First-principles data

| crystal | space group | case | experiment | method | remark | result |
|---|---|---|---|---|---|---|
| ordered ZnTe0.25Se0.75 | P-43m, No. 215 | - | - | MACE-MPA-0 (machine-learned potential) | - | polycrystalline shear modulus in the Voigt-Reuss-Hill approximation 23.65 GPa; isotropic Young's modulus in the Voigt–Reuss–Hill (VRH) scheme 61.72 GPa; ω_max(Γ) of the simulation cell 186.2 1/cm; energy relative to the composition-weighted average of ZnTe and ZnSe in their F-43m forms 25.78 meV atom⁻¹; ν (Hill average) 0.305; vL (polycrystal) 4.047 km/s |
| ordered Sn0.5Ge0.5C | - | two-dimensional (2D) nanosheet | - | PBE+D3(BJ) | - | ionization energy 4.64 eV |
| LaCo2Ge2 | I4/mmm, No. 139 | - | - | PET-OMat-S (machine-learned potential) | - | volume per atom 17.3 Å3/atom |
| InGa2Al3As5P | Cm, No. 8 | - | - | optB88-vdW | - | calculated electronic band gap 1.05 eV |
| IrCuAl4 | I422, No. 97 | Ga_Al, 1 in 16 | - | r2SCAN | - | average DOS within approximately ±0.4 eV of the Fermi level 0.374 states/eV per atom |
| Ga3AlN3P | Cm, No. 8 | Zn_Ga (site 3 of 3), 5.56% Zn | - | HSE06 | doubtful | total spin moment per cell 0.004 μB; largest local spin magnetic moment μ_spin 0.003 μB |
| Si2CGe | P3m1, No. 156 | (11-20)-oriented surface, 5.2 Å film | - | RPBE | - | workfunction 4.54 eV |
| ordered Si0.5Ge0.5 | R-3m, No. 166 | (11-20)-oriented surface, 4.0 Å film, hydrogen-capped | - | PBE | - | ionization energy 5.04 eV |
| nickel subsulfide (Ni3S2) | - | (10-11)-oriented film, about 8 Å thick | - | LDA | - | workfunction 4.98 eV |
| In2Ga3P2As3 | Cm | - | - | LAK | - | harmonic average of the effective mass of holes over crystal directions 0.194 m0 |
| 6H-zinc sulfide | - | (10-10)-oriented surface, 11.1 Å film | bulk ZnS (6H, P63mc): band gap 3.84 eV | PBE0@PBE | - | calculated electronic band gap 2.75 eV |
| In2AlP2Sb | I4mm, No. 107 | (100)-oriented surface, 7.4 Å film | - | r2SCAN | - | E_surf 0.38 J/m2 |